Simulation summary

Cd2Zn2Se2TeS in P3m1, 1 + 1 superlattice by RPBE -> calculated E_gap 0.61 eV
tin dioxide, isolated sheet, two layers, parallel, O over O by PBEsol -> calculated E_gap 2.33 eV
Sc2CdHgIn2C4 in P-4m2, 1 + 1 superlattice by HSE06 -> calculated E_gap 0.88 eV
Sr2SeSO6 in Pm, 1 + 1 superlattice by revPBE+D3(BJ) -> calculated E_gap 3.80 eV